DFT results

| Formula | Symmetry | Functional | Remark | Energy of mixing ΔE_mix (reference states: Na2TlPO4 and K2TlPO4, both in space group I-42m) [meV/atom] |
|---|---|---|---|---|
| tetragonal KNaTlPO4 | I-4 | WC | doubtful: it includes the strain energy of another functional's geometry | -4.248 |